Within DFT (r2SCAN), RaCa2O3 [P-3m1] is found to have a maximum directional lattice thermal conductivity at 300 K from the Boltzmann transport equation with r2SCAN of 3.21 W/m·K.
orthorhombic In5As3Se3 [No. 25] was studied in hybrid DFT (HSE06), where its smallest vertical energy difference, up to 5 eV, between the electron band and the next band near the conduction band edge in HSE06 equals 1.49 eV.
The (001) surface of SnS2O6F2 [P21/c] was studied in r2SCAN+rVV10, where its surface energy γ equals 0.27 J/m^2.
Within DFT (r2SCAN), K4Nb3O10 [I4/mmm] is found to have a compression modulus of 114 GPa.
cubic aluminum bismuth arsenide (Al4BiAs3) [No. 215] was studied in r2SCAN+rVV10, where its shear modulus of elasticity equals 39 GPa and its Young modulus equals 97 GPa.
triclinic Cu2ZnSiSe3S(011) surface [No. 1] was studied in r2SCAN+rVV10, where its surface energy γ equals 0.59 J/m^2.
monoclinic calcium molybdenum oxide (Ca3Mo2O7) [No. 9] was studied in r2SCAN+U with independent particles and r2SCAN+U's gap, where its polarization anisotropy of the absorption onset equals 0.14 eV, its electronic contribution to the relative permittivity at the independent-particle level equals 5.38, its absorption coefficient at 589 nm equals 5.15 per μm and its theoretical maximum solar cell efficiency for a film 50 nm thick equals 11.5 %.
orthorhombic dysprosium hafnium sulfide (Dy2HfS5) [No. 62] was studied in DFT (r2SCAN), where its E_f equals -2.18 eV/atom.
rhombohedral magnesium iridium oxide (Mg3IrO6) [No. 148] was studied in derived from displacements and Berry phases for the dielectric response (r2SCAN), where its lowest polar transverse optical phonon frequency ωTO equals 119 1/cm.
Within r2SCAN+rVV10, the (102) facet of tetragonal calcium cadmium zinc selenide (CaCdZn2Se4) [No. 82] is found to have a surface energy γ of 0.51 J/m^2.
monoclinic Sc3Se2S2 [No. 12] was studied in isotropic Eliashberg theory in r2SCAN, where its isotropic Eliashberg Tc equals 0.0 K.
Cu3VSe2S2 [Cmm2] was studied in hybrid DFT (HSE06), where its theoretical direct band gap equals 2.16 eV and its theoretical band-gap energy (incl. SOC) equals 1.77 eV.
The (211) surface of Y2Be2GeO7 [P-421m] was studied in DFT (r2SCAN) (remark: may be polar), where its surface energy γ equals 1.53 J/m^2.
The (10-12) facet of trigonal yttrium scandium sulfide (Y2ScS3) [No. 164] was studied in r2SCAN+rVV10, where its surface energy γ equals 0.79 J/m^2.
rock-salt HfC [No. 225] was studied in first-order quasi-harmonic phonons in HSE06 (with r2SCAN's k-mesh correction), where its HSE06 volume at 300 K including vibrational effects equals 12.59 Å3/atom and its absolute ratio of negative- to positive-Grüneisen mode contributions to thermal expansion at 300 K (HSE06) equals 0.00 %.
tetragonal lutetium zirconium antimonide (LuZrSb) [No. 139] was studied in DFT (r2SCAN), where its volume equals 24.4 Å3/atom.